wurtzite Al0.67Sc0.33N(0001) film sandwiched between Ti-terminated TiN(111) electrodes under short-circuit conditions, 8 cation planes thick, ordered alloy with zigzag chains of the rarer cation, rock-salt TiN strained to fit the film, abrupt single-domain model, with Nb in place of the metal of the electrode's first plane at its top interface, polarized toward the top interface / PBEsol on r²SCAN+rVV10 geometries (remark: the same calculation in HSE06 missed its lab check; the electrode is strained by up to 5.6%) / n-type SBH (polarization away from the interface) 0.52 eV / electron barrier Φ_e at the interface with positive bound polarization charge 1.39 eV / hole barrier height for polarization directed away from the interface 2.37 eV / depth of the valence-band maximum below the electrode Fermi level (P toward the interface) 1.50 eV
bond scission of adsorbed CH2C(O)CHC(O)O that gives CH2C(O)CHCO* and O* on platinum (111) / RPBE//rev-vdW-DF2 (remark: not checked against measurements) / ΔE_rxn (species adsorbed separately) 0.38 eV
surface reaction Mo(NH2)(HI)I3(ads) → Mo(NH2)I3(ads) + HI(ads) on Mo/N-terminated β-Mo2N(001) / harmonic transition-state theory on RPBE//rev-vdW-DF2 (remark: the program warned about an electronic state; only an estimate, as no saddle converged) / log₁₀ of the forward rate constant k_f (s⁻¹) at 200 °C 12.4 / log₁₀ of the forward rate constant k_f (s⁻¹) at 300 °C 12.5 / log₁₀ of the forward rate constant k_f (s⁻¹) at 400 °C 12.5
SiC (space group P6_3mc, No. 186), N in an interstitial site at the C core of the sessile vacancy-type Frank partial, 4H polytype, Burgers vector 1/4[0001], line along ⟨11-20⟩, fault plane (0001), lowest core structure found, one defect per 12.3 Å of line / HSE06 on r²SCAN geometries (remark: the same calculation in r2SCAN missed its lab check in Si; the clean core has a lower form, which was corrected for; the core shifts or is rebuilt, so it depends on the defects' spacing) / defect–dislocation binding energy at E_F = E_V + 0.74 eV, positive for attraction 4.96 eV / defect–dislocation binding energy at E_F = E_V + 2.27 eV, positive for attraction 3.93 eV
zinc-blende GaAs (space group F-43m, No. 216), O_As-As_Ga, charge 0, spin 1/2, about C3v symmetry, nucleus: Ga with 1 O at 1.98 Å and 3 As at 2.45 to 2.51 Å, 3.82 Å from the atom with the most spin, mean of 3 alike / HSE (remark: this charge is never the stable one; the cell is far too small for this state; the isotropic part lacks core polarization) / smallest-magnitude principal value of the ⁶⁹Ga hyperfine tensor 424 MHz / ⁶⁹Ga principal hyperfine coupling constant (second largest in magnitude) 424 MHz / largest-magnitude principal value of the ⁶⁹Ga hyperfine tensor 443 MHz
amorphous Ga-Zn oxide (Ga:Zn = 2:1), O atom (bonded to 3 Ga and 1 Zn at 1.85 to 2.34 Å), defect-free, quenched sample 5 / LAK on r²SCAN geometries (remark: such values missed their lab check; a learned potential made the glass) / NQCC C_Q for ¹⁷O 3.10 MHz
interstitial H near the interface of amorphous Al2O3 on ZnO(11-20), 2.7 Å into the amorphous Al2O3 from interface 1, bonded to 1 O at charge +1, bonded to 2 Al at charge -1, Fermi level at the VBM of ZnO, against H2 molecules / r²SCAN (remark: one site in one model; not checked against measurements) / E_f (q = -1) 2.80 eV
aluminum nitride (AlN) (space group F-43m, No. 216), substitutional O on the N site at the (111) intrinsic stacking fault, charge +1, relative to its site in the bulk on the polar fault's lower-energy side / r²SCAN (VASP) (remark: not checked against measurements; uncertain by about 0.02 eV from the potential step across the fault) / E_site (hexagonal stacking, 0.3 Å from the fault midplane toward the anion face) 0.318 eV / site energy ΔE in a hexagonal (h) stacking environment, 2.2 Å from the centre of the planar defect towards the cation-terminated face 0.069 eV / relative defect energy ΔE at a cubic (k) site 2.8 Å from the fault mid-plane towards the anion-polar face 0.499 eV / E_seg (cubic stacking, 4.7 Å from the fault midplane toward the cation face) -0.003 eV / E_seg (cubic stacking, 12.3 Å from the fault midplane toward the cation face) 0.002 eV
intermetallic TaAl3 (space group I4/mmm, No. 139), D022 structure, in shear on (001) along [010], other stresses relaxed / r²SCAN (remark: this method missed its lab check; in r2SCAN an instability sets in before the peak) / τ_ideal (true shear stress, first peak) 19.8 GPa / theoretical shear strength normalised by the shear modulus 0.168
Si-Si bond oxidation by H2O2 with F⁻ ions in aqueous solution, Si(SiH3)3-SiH3 cluster model of silicon, 3 further explicit waters, etchant at 1 mol/L, its parts already together, multistep oxidation / LC-ωPBE-D3(BJ)/SMD//B3LYP-D4 (remark: this method missed its lab check; no saddle was found, so a constrained structure stands in for it) / G_rel of the first TS (Si-F forming, Si-Si breaking) at 25 °C, referenced to the free reactants 85.3 kJ mol⁻¹
amorphous oxide with a metal composition of In:Ga:Zn = 5:1:6, H atom (of a hydroxyl; nearest O at 1.032 and 1.50 Å; its O has In at 2.18 Å (which has 5 O), In at 2.26 Å (6 O), In at 2.26 Å (6 O)) at interstitial H (charge +1; as a hydroxyl; nearest metals In at 2.4 Å, Zn at 2.5 Å, In at 2.6 Å, In at 2.7 Å and In at 3.0 Å) / LAK on r²SCAN geometries (remark: such values missed their lab check, which had only other elements; a learned potential made the glass) / ²H C_Q 0.122 MHz / EFG asymmetry parameter η 0.15
amorphous TiSi2O6, one CO molecule / transition-state theory on r²SCAN on r²SCAN+rVV10 geometries (remark: not checked against measurements; a learned potential made the glass; uncertain by an order of magnitude or more; a real film may be far more permeable) / base-10 logarithm of the dilute-gas permeability P in mol/(m s Pa) at 25 °C, median across 5 cells -37.3 / base-10 logarithm of the dilute-gas permeability P in mol/(m s Pa) at 200 °C, median across 5 cells -29.3 / base-10 logarithm of the dilute-gas permeability P in mol/(m s Pa) at 400 °C, median across 5 cells -25.2 / base-10 logarithm of the dilute-gas permeability P in mol/(m s Pa) at 900 °C, median across 5 cells -21.0
ZnTe (F-43m) with Li on 6.25% of the Zn sites (1.1×10²¹ cm⁻³), periodic array of neutral dopants, at the undoped r2SCAN+rVV10 lattice, no spin-orbit coupling / TASK on r²SCAN geometries (remark: not checked against measurements) / E_F depth below E_V (undoped host in the RBA, same hole density p) 0.258 eV / rigid-band density of states at the Fermi level of the undoped host at the same hole concentration 6.8e+21 per eV per cm³
cubic GaP, Nb_Ga, charge +1, spin 1/2, about D2d symmetry, nucleus: P with 3 Ga at 2.39 to 2.41 Å and 1 Nb at 2.42 Å, 2.42 Å from the atom with the most spin, mean of 4 alike / HSE (remark: the isotropic part lacks core polarization) / ³¹P principal hyperfine coupling constant (smallest in magnitude) -46.3 MHz / ³¹P hyperfine parameter A_yy (principal value of intermediate magnitude) -49.1 MHz / largest-magnitude eigenvalue of A(³¹P) -58.9 MHz
N dangling bond (backed by two Si) near the interface of SiO2 on Si3N4 (model 2), 2.9 Å into the amorphous Si3N4 from interface 2 / TASK (remark: one site in one model; the glass itself may hold the carrier; the same calculation in HSE06 missed its lab check) / (0/-1) charge transition level above the a-Si3N4 VBM 0.46 eV
gas-phase protonolysis Al(CH3CH(CH3)O)(CH3)2 + CH3CH2OH → Al(CH3CH(CH3)O)(CH3CH2O)(CH3) + CH4 / transition-state theory with Eckart tunneling on PW6B95-D3(BJ)//ωB97X-D3(BJ) (remark: the same calculation in ωB97M-V missed its lab check on rates; overstated, as the saddle lies below the reactants) / log₁₀ of the rate coefficient in cm³ molecule⁻¹ s⁻¹ at 100 °C in the high-pressure limit -14.1 / log₁₀ of the rate coefficient in cm³ molecule⁻¹ s⁻¹ at 200 °C in the high-pressure limit -14.5 / log₁₀ of the rate coefficient in cm³ molecule⁻¹ s⁻¹ at 300 °C in the high-pressure limit -14.8 / log₁₀ of the rate coefficient in cm³ molecule⁻¹ s⁻¹ at 400 °C in the high-pressure limit -14.9
alpha-GaN, Hg_Ga, charge +1, spin 1, about Cs symmetry, nucleus: Ga with 4 N at 1.93 to 1.95 Å, 1.95 Å from the atom with the most spin, mean of 3 alike / PBEsol on HSE06 geometries (remark: the isotropic part lacks core polarization) / gallium-69 contact hyperfine constant -26.9 MHz / ⁶⁹Ga anisotropic hyperfine parameter b (A∥ = a + 2b) 0.78 MHz
intermetallic Al3Sc (space group Pm-3m, No. 221), randomly distributed substitutional Ir on Al sites, 2.9 per 100 lattice sites, or 4% of the Al sites, atoms at rest, averaged over directions / PBEsol + Kubo-Greenwood / electrical resistivity in the T → 0 limit 52.0 μΩ-cm / residual electrical resistivity normalized by defect concentration 18 μΩ cm per % of sites
Gd-substituted wurtzite GaN (33.3% cation-site substitution), (0001) film at -2% biaxial strain, one quasi-random Ga32Gd16N48 cell, lowest unconstrained path found for polarization reversal in 48 formula units / r²SCAN (remark: not checked against measurements) / polarization switching barrier 41.1 meV per formula unit
Al_Si near the interface of the SiO2-capped polar faces of Al0.25Ga0.75N, 5.7 Å into the amorphous SiO2 from interface 2, the N face, (000-1), of Al0.25Ga0.75N against SiO2, at a site bonded to 4 O / HSE (remark: one site in one model; includes a wider rearrangement of the stack; involves a charge at which the stack's own anions bond to each other; not converged with the cell's size; this method missed its lab check; includes rebonding) / ΔQ = (Σ m_i ΔR_i²)^½ between charge states +2 and 0 19.0 amu^½ Å
interstitial H near the interface of amorphous HfO2 on amorphous Al2O3, 5.8 Å into the amorphous HfO2 from interface 1, bonded to 1 O at charge +1, bonded to 3 Hf at charge -1 / r²SCAN (remark: one site in one model; the H stays a proton, with its electrons on the stack's own atoms; its depth differs with its charge; the same calculation in HSE06 missed its lab check) / U_eff (q = 0) -1.42 eV
α-quartz SiO2 (space group P3221), vacancy of O next to a vacancy of O, net spin 1 μB at charge +1 and 0 μB at charge 0, in a metastable form at charge 0 / HSE06 + one-dimensional multiphonon theory (remark: one charge is never the lowest (negative U); other routes probably dominate; depends on where the coupling is taken; such values missed their lab check badly, and real capture can be far faster) / σ_n (direct multiphonon, 300 K, q = +1) 2.6e-19 cm² / σ_n (direct multiphonon, 150 K, q = +1) 2.2e-19 cm² / σ_n (direct multiphonon, 450 K, q = +1) 4.4e-19 cm² / nonradiative electron capture coefficient at 300 K, direct multiphonon emission, for a center initially in charge state +1 4.3e-12 cm³/s / thermal activation energy of σ_n near 300 K, electron capture at q = +1 0.02 eV
amorphous oxide of In and Zn in the atomic ratio 1:1, O atom (bonded to 2 In and 2 Zn; 3.63 Å from the defect) at an O vacancy holding one H (charge +1; as H on metal; the missing O was bonded to 1 In and 2 Zn; nearest metals Zn at 1.8 Å, In at 2.1 Å, Zn at 2.4 Å, Zn at 3.4 Å and Zn at 3.5 Å) / HSE06 on r²SCAN geometries (remark: such values missed their lab check; a learned potential made the glass; the structure isn't a minimum in HSE06) / NQCC C_Q for ¹⁷O -1.89 MHz
intermetallic AuAl2 (space group Fm-3m, No. 225), vacancy-mediated Co diffusion, on Al's site, paired with a vacancy of Al / PBEsol on r²SCAN geometries / magnetic moment of Co in the lowest-energy state 0 μB
layered hexagonal (held flat) AlN with Mg on 16.7% of the cation sites and Si on 16.7% of the cation sites, clamped to the wurtzite phase's (0001) plane at -1% biaxial strain, one quasi-random Al32Mg8Si8N48 cell / r²SCAN (remark: not checked against measurements) / relative energy with respect to the wurtzite film 507.6 meV per formula unit
rhombohedral LaAlO3, Si_Al-N_O, in its lowest form at each charge / HSE (remark: rough, as the host's stress is far from linear; not checked against measurements) / relaxation volume ΔV_rel of the 0 charge state -2.9 Å^3 / slope of the defect formation energy versus biaxial strain in the (001) plane (tensile positive) for charge state 0 70 meV/% / dE_f/dε for uniaxial stress ∥ [100] (ε > 0 in tension, q = 0, min. over orientations) -5 meV/% / strain derivative of the defect formation energy for uniaxial stress along [100] (tensile strain positive), charge state 0, maximum over defect orientations 53 meV/%
reduced-density amorphous InGaZnO4 (ρ = 4.75 g cm⁻³), Zn atom (bonded to 4 O; 2.56 Å from the defect) at an O vacancy with one H 4.1 Å away (charge +1; as H on metal; the missing O was bonded to 2 Ga and 1 Zn; the metals nearest to the vacant site are Zn at 2.0 Å, Ga at 2.5 Å, Ga at 3.3 Å, In at 3.6 Å and In at 3.7 Å) / HSE06 on r²SCAN geometries (remark: such values missed their lab check; a learned potential made the glass; includes a lasting rearrangement of the glass) / electric quadrupole interaction constant C_Q(⁶⁷Zn) 30.0 MHz
amorphous HfO2 layer between (001)-oriented Ti3AlC electrodes, added O atom (bonded to 1 Al at 1.82 Å and 2 Hf at 2.00 to 2.13 Å; 1.8 Å into the amorphous HfO2 from the electrode's outer plane) at interstitial O (1.8 Å into the amorphous HfO2 from the electrode's outer plane) in a stack / PBEsol ΔSCF on r²SCAN geometries (remark: atoms' shifts narrowly missed their lab check; one small model of the interface; the stack's own moments are left out; the oxide's binding energies are probably too high) / O 1s core-electron binding energy (CEBE) from the Fermi level, with one-line calibration to experiment 531.06 eV
2-atom Re cluster on the Co(0001) surface, lowest form found, unreacted with the surface / r²SCAN+rVV10 (remark: this method missed its lab check) / E_b = [n E_adatom/slab − E_cluster/slab − (n − 1) E_slab]/n 0.80 eV / E_detach (one atom to an isolated adatom) 1.60 eV / ΔE per atom relative to bulk metal 2.84 eV / per-atom atomization energy of the supported cluster, to free atoms and the bare surface 5.12 eV
Al(N(CH3)2)3 adsorbed on Al-terminated RuAl(100) precovered with 1.9 acac per nm², 1.61 nm² cell, acac: acetylacetonate / rev-vdW-DF2 / adsorbate net charge from Bader charge analysis -0.52 e / adsorbate-induced work function change 0.01 eV / harmonic ν_max of the adsorbate 3163 1/cm
individual Cs atom on a free-standing 1H-TaS2 monolayer in which O occupies one S site of the upper S plane, at the transition state for passing through / rev-vdW-DF2 / closest Cs–Ta distance 3.14 angstrom / deformation energy, E_def, of the 2D sheet 6.32 eV
reaction HCOOH* → HCOO* + H* on Ru(10-15) precovered with 1.2 DMBD per nm², 1.69 nm² cell, dmbd: 2,3-dimethylbutadiene / optB88-vdW//rev-vdW-DF2 (remark: the same calculation in rev-vdW-DF2 missed its lab check on clean surfaces' barriers; the clean surface's cell may differ in width) / transition-state energy relative to that on the clean surface, both referenced to the gas phase -0.04 eV